According to r2SCAN+rVV10, Im-3m Mo(100) on I4/mmm Sr4As2O(001) has a shortest distance across of 2.63 Å and an interface dipole of 1.99 eV.

According to r2SCAN+rVV10, P21/c Ba3P14(010) on Fm-3m ScN(100) has a work of separation of 0.438 J/m², a shortest distance across of 2.73 Å and an interface dipole of 0.791 eV.

At the r2SCAN+rVV10 level, HfS₂(0001) with a BaBiO₃(20-1) overlayer shows a work of separation of 0.326 J/m², a shortest distance across of 3.20 Å and an interface dipole of -1.54 eV.

At the r2SCAN+rVV10 level, I4/mmm NbPd3(101) on R-3m RbYS2(10-14) (remark: this method failed a lab check: work of separation) shows a work of separation of 1.76 J/m².

At the r2SCAN+rVV10 level, LaP(100) with a V(100) overlayer shows a shortest distance across of 2.49 Å and an interface dipole of 0.446 eV.

At the r2SCAN+rVV10 level, rock salt-structured HfC(001) with a Pb(111) overlayer shows a work of separation of 1.04 J/m², a work of adhesion (at most twice the metal's surface energy) of 0.931 J/m², a contact angle of 0 degrees and a spacing of 2.79 Å.

According to r2SCAN+rVV10, Fm-3m ScB12(100) on P4/mbm Hf3Ge2(100) has a work of separation of 4.37 J/m², a shortest distance across of 2.14 Å and a contact potential of 1.51 eV.

According to r2SCAN+rVV10 with HSE06 band edges, P-3m1 Ge2Sb2Te5(0001) on C2/c BiVO4(010) has a valence offset (film less substrate) of 2.70 eV and a conduction offset (film less substrate) of -0.103 eV.

At the r2SCAN+rVV10 level, C2/c Y2SiO5(10-1) on P-3m1 ThCu2P2(0001) shows a work of separation of 0.672 J/m², a shortest distance across of 2.04 Å and an interface dipole of -0.0190 eV.

According to a dielectric-dependent hybrid+SOC, Sr₀.₅Pb₀.₅Ti₀.₅Ge₀.₅O₃/YSc₀.₅Ga₀.₅O₃, strained to SrTiO₃ (001) has a hole barrier from the first layer into the second of 1.02 eV, a calculated first layer's gap of 3.56 eV and a calculated second layer's gap of 6.94 eV.

According to r2SCAN+rVV10, hexagonal MoTe₂(0001) with a CaZn₂P₂(0001) overlayer has a work of separation of 0.370 J/m², a shortest distance across of 3.25 Å and an interface dipole of 0.358 eV.

According to r2SCAN+rVV10, RbH(110) with a Zn₂SiO₄(11-20) overlayer has a work of separation of 1.46 J/m², a shortest distance across of 1.59 Å and an interface dipole of 2.36 eV.